Computed values

According to r2SCAN, As<sub>2</sub>LaRu (R-3m) has a formation enthalpy of -0.92 eV atom⁻¹.
According to HSE12s, Ag<sub>5</sub>MgSr (I-4m2) has a calculated bandgap of 0.00 eV.
According to PBEsol, Ag2ZnSiS2Se2 (Fmm2) has a calculated bandgap of 0.49 eV.
At the PBEsol level, Ag<sub>2</sub>BeSiTe<sub>4</sub> (I-4) shows a formation enthalpy of -0.11 eV atom⁻¹.
At the PBEsol level, Ca<sub>2</sub>GaIn<sub>3</sub>Te<sub>8</sub> (Pm) shows a formation enthalpy of -0.65 eV atom⁻¹.
According to N12-SX, HgO2 (Pa-3) (at 15 GPa) has a calculated minimum direct band gap of 1.351 eV.
At the r2SCAN level, MoN<sub>2</sub>Zn (P6<sub>3</sub>mc) (+2% biaxial strain parallel to (10-10)) (remark: without LO-TO splitting) shows a highest Γ-point phonon frequency of 814 1/cm.
At the HISS level, FePt<sub>5</sub> (Cmmm) shows a magnetization M of 1.02 μ_B/atom.
According to r2SCAN, In<sub>3</sub>Os (P4<sub>2</sub>/mnm) has a calculated minimum direct band gap of 0.879 eV.
According to AM05, PbMgSnTe3 (Imm2) has a lowest zone-center optical phonon frequency (negative if imaginary) of 37.34 1/cm.
According to PBEsol, Al3GaO4 (P1) has an average volume per atom of 14.9 Å³ per atom.
According to HSEsol+SOC, AlNb<sub>2</sub> (I4/mmm) (remark: without LO-TO splitting) has a highest Γ-point phonon frequency of 312 1/cm.
According to r2SCAN+D3(BJ), beta-silicon nitride has a calculated bandgap of 4.99 eV. Experimentally, Si3N4 (amorphous) has a band gap of 5.0 eV (stoichiometric).
According to HSE06, S<sub>2</sub>TeY<sub>2</sub> (Immm) has a calculated bandgap of 2.64 eV.
According to r2SCAN, SnSiO4 (Cmmm) (remark: without LO-TO splitting) has a highest Γ-point phonon frequency of 859 1/cm.
At the r2SCAN level, ordered Ba<sub>0.25</sub>Sr<sub>0.75</sub>O<sub>2</sub> (Immm) shows an average volume per atom of 14.6 Å³ per atom.
According to PET-OMat-S (machine-learned potential), CHfN<sub>2</sub>Nb<sub>2</sub> (Immm) has a Hill-averaged shear modulus G<sub>H</sub> of 116.2 GPa, a Young's modulus (Voigt–Reuss–Hill average) of 303.9 GPa, an isotropic Poisson ratio (VRH) of 0.308, a longitudinal sound speed in the polycrystalline material of 6.550 km/s, a transverse sound velocity v<sub>t</sub> of the polycrystalline aggregate of 3.451 km/s and a Debye characteristic temperature from elastic data of 509.4 K.
According to rVV10, F<sub>8</sub>Pb<sub>2</sub>Ti (C2/m) has a formation enthalpy of -2.99 eV atom⁻¹.
At the HSE06 level, Cl<sub>2</sub>Cs<sub>3</sub>I (P-3m1) shows a unit-cell edge length a of 5.137 Å, a unit-cell parameter c of 12.71 Å, a density ρ of 3.411 g/cm3 and an average distance from each atom to its closest neighbor of 3.602 Å.
According to r2SCAN+SOC, Ag<sub>3</sub>BaLa<sub>2</sub> (P4/mmm) has a formation enthalpy of -0.25 eV atom⁻¹.
According to r2SCAN, AlNaSe<sub>4</sub>Sn (I-4) has a formation enthalpy of -0.87 eV atom⁻¹.
At the PET-OMAD-S (machine-learned potential) level, Mg<sub>2</sub>YZn<sub>4</sub> (I4/mmm) shows an average volume per atom of 17.8 Å³ per atom.
According to PBEsol, In<sub>8</sub>PbSn (C2/m) (-1.6% biaxial strain parallel to (010)) has a calculated bandgap of 0.00 eV.
According to vdW-DF-cx, NbS<sub>2</sub>SeTeW (Pm) (remark: doubtful: it includes the strain energy of another functional's geometry) has a mixing energy relative to WNbS<sub>2</sub>Se<sub>2</sub> and WNbS<sub>2</sub>Te<sub>2</sub> in the R3m structure of -4.978 meV atom⁻¹.
According to HISS, Al<sub>2</sub>As<sub>3</sub>In<sub>5</sub>P<sub>4</sub> (R3m) has a calculated minimum direct band gap of 1.784 eV.
According to PBEsol, CaGe<sub>4</sub>Ir<sub>4</sub>Sr (Cmmm) (+1% biaxial strain parallel to (001)) (remark: without LO-TO splitting) has a highest Γ-point phonon frequency of 260 1/cm.
According to r2SCAN, AgAs<sub>2</sub>In<sub>3</sub>S<sub>2</sub> (P-4m2) (pressure: 4.5 GPa) has an average volume per atom of 24.8 Å³ per atom.
At the PET-MAD-S 1.6 (machine-learned potential) level, Ag2HgSnS3Se (Cm) (remark: without LO-TO splitting) shows a highest Γ-point phonon frequency of 321 1/cm.
At the r2SCAN level, BaI<sub>6</sub>KRbSn (R3) shows a density ρ of 3.769 g/cm3, an average distance from each atom to its closest neighbor of 3.299 Å, a unit-cell edge length a of 8.832 Å, a unit-cell parameter c of 22.35 Å, an average bond length from K to its 6 closest atoms of 3.594 Å and an average bond length from Rb to its 6 closest atoms of 3.707 Å.
At the BEEF-vdW level, HfVW<sub>2</sub> (Cmmm) shows an electronic density of states near the Fermi level (within about 0.2 eV) of 1.019 states/eV per atom and a ⟨v<sub>F</sub>⟩ of 3.978 10⁵ m/s.
According to PBEsol, CdSeTe<sub>3</sub>Zn<sub>3</sub> (Amm2) (+0.5% biaxial strain parallel to (010)) (remark: doubtful) has a mean clamped-ion dielectric constant of 8.841 and a static refractive index n(0) averaged over directions of 2.973.
According to HSE06, AuIn<sub>2</sub>Pt<sub>5</sub> (I4/mmm) has a calculated bandgap of 0.00 eV.